Calculated properties

## GaAg₂BS₄ (#82), electron transport
r2SCAN + spin-orbit coupling results
largest ratio of power factor to scattering time at room temperature: 1.9 ×10¹⁰ W/(m K² s)
largest ratio of power factor to scattering time at 600 K: 6.1 ×10¹⁰ W/(m K² s)
largest ratio of power factor to scattering time at 900 K: 17 ×10¹⁰ W/(m K² s)

## PtSe₂ (platinum selenide) (#166), holes in the valence band
HSE06 + spin-orbit coupling results
largest ratio of power factor to scattering time at room temperature: 5.9 ×10¹⁰ W/(m K² s)
largest ratio of power factor to scattering time at 600 K: 17 ×10¹⁰ W/(m K² s)
largest ratio of power factor to scattering time at 900 K: 28 ×10¹⁰ W/(m K² s)

## Ba3Si6O9N4 (P3), electrons
r2SCAN + spin-orbit coupling results
largest ratio of power factor to scattering time at room temperature: 2.7 ×10¹⁰ W/(m K² s)
largest ratio of power factor to scattering time at 600 K: 7.3 ×10¹⁰ W/(m K² s)
largest ratio of power factor to scattering time at 900 K: 12 ×10¹⁰ W/(m K² s)

## BaCdAsF (P4/nmm), electrons
r2SCAN + spin-orbit coupling results
largest ratio of power factor to scattering time at room temperature: 3.6 ×10¹⁰ W/(m K² s)
largest ratio of power factor to scattering time at 600 K: 9.5 ×10¹⁰ W/(m K² s)
largest ratio of power factor to scattering time at 900 K: 21 ×10¹⁰ W/(m K² s)

## In4B6O15 (R3), holes
r2SCAN + spin-orbit coupling results
largest ratio of power factor to scattering time at room temperature: 8.8 ×10¹⁰ W/(m K² s)
largest ratio of power factor to scattering time at 600 K: 11 ×10¹⁰ W/(m K² s)
largest ratio of power factor to scattering time at 900 K: 11 ×10¹⁰ W/(m K² s)

## ilmenite-type ZnSiO₃ (#148), holes in the valence band
r2SCAN + spin-orbit coupling results
largest ratio of power factor to scattering time at room temperature: 41 ×10¹⁰ W/(m K² s)
largest ratio of power factor to scattering time at 600 K: 57 ×10¹⁰ W/(m K² s)
largest ratio of power factor to scattering time at 900 K: 62 ×10¹⁰ W/(m K² s)

## BaCuN (barium copper nitride) (#15), electron transport
r2SCAN + spin-orbit coupling results
remark: The undoped crystal's own electrons and holes change the coefficient by 10 μV/K or more up to 10¹⁹ per cm³ at 300 K, up to 10²⁰ at 600 K and up to 10²⁰ at 900 K, and the second set's often at heavier doping and lower temperature too. Those values hang on the gap, and on giving electrons and holes the same relaxation time. r2SCAN can close a real gap. HSE06 gives these bands a gap of 0.55 eV
largest ratio of power factor to scattering time at room temperature: 2.2 ×10¹⁰ W/(m K² s)
largest ratio of power factor to scattering time at 600 K: 5.0 ×10¹⁰ W/(m K² s)
largest ratio of power factor to scattering time at 900 K: 9.5 ×10¹⁰ W/(m K² s)

## cubic BaF₂ (#225), holes in the valence band
r2SCAN + spin-orbit coupling results
remark: The holes are so heavy that they may hop rather than move in bands, which the calculation assumes
largest ratio of power factor to scattering time at room temperature: 33 ×10¹⁰ W/(m K² s)
largest ratio of power factor to scattering time at 600 K: 31 ×10¹⁰ W/(m K² s)
largest ratio of power factor to scattering time at 900 K: 30 ×10¹⁰ W/(m K² s)

## BaCu2SiS4 (I222), holes
r2SCAN + spin-orbit coupling results
largest ratio of power factor to scattering time at room temperature: 3.3 ×10¹⁰ W/(m K² s)
largest ratio of power factor to scattering time at 600 K: 8.7 ×10¹⁰ W/(m K² s)
largest ratio of power factor to scattering time at 900 K: 14 ×10¹⁰ W/(m K² s)

## HoB₂C₂ (#127), electron transport
r2SCAN + spin-orbit coupling results
remark: The undoped crystal's own electrons and holes change the coefficient by 10 μV/K or more up to 10²⁰ per cm³ at 300 K, up to 10²¹ at 600 K and up to 10²¹ at 900 K, and the second set's often at heavier doping and lower temperature too. Those values hang on the overlap, and on giving electrons and holes the same relaxation time. r2SCAN can close a real gap. In the DFT code and without spin-orbit coupling, HSE06 gives these bands no gap
largest ratio of power factor to scattering time at room temperature: 1.4 ×10¹⁰ W/(m K² s)
largest ratio of power factor to scattering time at 600 K: 5.5 ×10¹⁰ W/(m K² s)
largest ratio of power factor to scattering time at 900 K: 10 ×10¹⁰ W/(m K² s)

## PdPt3Se8 (R-3m), holes
r2SCAN + spin-orbit coupling results
remark: The undoped crystal's own electrons and holes change the coefficient by 10 μV/K or more up to 10²⁰ per cm³ at 300 K, up to 10²⁰ at 600 K and up to 10²¹ at 900 K, and the second set's often at heavier doping and lower temperature too. Those values, of which some even have their sign reversed, hang on the overlap, and on giving electrons and holes the same relaxation time. r2SCAN can close a real gap. HSE06 gives these bands a gap of 0.06 eV
largest ratio of power factor to scattering time at room temperature: 7.1 ×10¹⁰ W/(m K² s)
largest ratio of power factor to scattering time at 600 K: 19 ×10¹⁰ W/(m K² s)
largest ratio of power factor to scattering time at 900 K: 25 ×10¹⁰ W/(m K² s)

## Ag₂GeTe₂S (#36), electron transport
HSE06 + spin-orbit coupling results
peak thermoelectric power factor per relaxation time at room temperature for a thermopower magnitude of 100 μV/K or more: 1.4 ×10¹⁰ W/(m K² s)